- La2RhCu3Sb4 (space group No. 115): DFT-r2SCAN average net Bader charge per La atom 1.56 e, average net Bader charge per Rh atom -0.86 e, average net Bader charge per Cu atom -0.18 e, average net Bader charge per Sb atom -0.43 e